DFT results

crystal, case, method, remark, isotropic ¹³⁷Ba hyperfine coupling a [MHz], anisotropic ¹³⁷Ba hyperfine parameter b (A∥ = a + 2b) [MHz]
m-hafnium dioxide, "Cu–Ba defect pair (Cu(i)–Ba(Hf)), charge +1, spin 1, about C1 symmetry, nucleus: Ba with 8 O at 2.38 to 3.25 Å, part of the defect, 3.16 Å from the atom with the most spin", DD-PBE0 on HSE06 geometries, the isotropic part lacks core polarization, 44.1, 14.7